At the r2SCAN level, Al3CuNiPt3 in #146 shows a lattice parameter along the a axis of 6.763 angstrom and a cell parameter along the c axis of 8.380 angstrom.